[LDA] Ag1 Co1 Cu1 (I4mm, tetragonal), (110) face, film thickness 9.2 Å: surface energy σ = 1.75 J/m²
[rigid-ion Morse (force field)] monoclinic ZrO2 (P21/c), (010) surface, 7.9 Å film: surface energy σ = 3.82 J/m² [experiment: ZrO2 (monoclinic, P21/c): mean surface energy 1.9 J/m² (surface enthalpy, derived from experimental data)]
[PBE] Ba1 Mn2 Sb2 (I4/mmm, tetragonal), (101) face, film thickness 8.4 Å (remark: not the ground state; doubtful: it includes the strain energy of another functional's geometry): surface energy σ = 0.61 J/m²
[PBEsol] TiSiO4 (C2/m), (100) surface, 8.9 Å film: surface energy σ = 1.08 J/m²